Simulation summary

compound, symmetry, case, method, DOS within ~0.4 eV of E_F [states/eV per atom]
TiVRuC, P-3m1, "neutral Ti vacancy, 32-atom cell", r²SCAN, 0.685